Simulation summary

A germanium monovacancy in rutile GeO2 (spin-1/2 center with charge -1, near-Cs symmetry) was studied in r2SCAN on HSE06 geometries (remark: the state is in doubt), where its net unpaired spin on all germanium atoms combined equals 0.00 electrons and its net unpaired spin on all oxygen atoms combined equals 1.00 electrons.
A complex of the silicon self-interstitial and germanium on a lattice site in diamond cubic Si (space group Fd-3m) (spin-1/2 center with charge +1, near-Cs symmetry) was studied in PBEsol on HSE06 geometries (remark: this charge is never the stable one), where its net unpaired spin on all germanium atoms combined equals 0.02 electrons and its net unpaired spin on all silicon atoms combined equals 0.98 electrons.